When Nd2O2(CO3) (Cmcm) is calculated with DFT-r2SCAN, the shortest C–O bond length is 1.27 Å and the shortest Nd–O bond length is 2.38 Å.
We ran DFT-r2SCAN on Zr5Pt3 (P63/mcm) and found that its closest Zr–Zr contact distance is 2.69 Å and its shortest Zr–Pt bond length is 2.87 Å.
We ran DFT-r2SCAN on ZrPd6Te (P4/mmm) and found that its closest Pd–Pd contact distance is 2.80 Å, its shortest Zr–Pd bond length is 2.80 Å and its shortest Pd–Te bond length is 2.84 Å.
When Sc3Hf2 (C2/c) is calculated with DFT-r2SCAN, the shortest Sc–Hf bond length is 3.11 Å and the closest Sc–Sc contact distance is 3.13 Å.
We ran DFT-r2SCAN on NiCu4 (R-3m) and found that its shortest Ni–Cu bond length is 2.49 Å and its closest Cu–Cu contact distance is 2.51 Å.
We ran DFT-r2SCAN on YCoGe3 (I4mm) and found that its shortest Co–Ge bond length is 2.23 Å and its shortest Y–Ge bond length is 3.05 Å.
When PdGa2I8 (C2/m) is calculated with r²SCAN+rVV10, the shortest Ga–I bond length is 2.49 Å and the shortest Pd–I bond length is 2.64 Å.
When NiMnAsO6 (P-31c) is calculated with r²SCAN+U, the shortest As–O bond length is 1.82 Å, the shortest Mn–O bond length is 1.88 Å and the shortest Ni–O bond length is 2.06 Å.
When Ag6ZnAl5 (C2/m) is calculated with DFT-r2SCAN, the shortest Ag–Al bond length is 2.78 Å and the shortest Ag–Zn bond length is 2.80 Å.
When Ti6Zn7 (R-3m) is calculated with DFT-r2SCAN, the closest Ti–Ti contact distance is 2.44 Å, the closest Zn–Zn contact distance is 2.47 Å and the shortest Ti–Zn bond length is 2.79 Å.
We ran DFT-r2SCAN on SrNi4Au8 (I4/mmm) and found that its closest Ni–Ni contact distance is 2.62 Å, its shortest Ni–Au bond length is 2.64 Å and its shortest Sr–Au bond length is 3.08 Å.
When NpO(SO4) (C2/c) is calculated with DFT-r2SCAN, the shortest S–O bond length is 1.47 Å and the shortest Np–O bond length is 2.07 Å.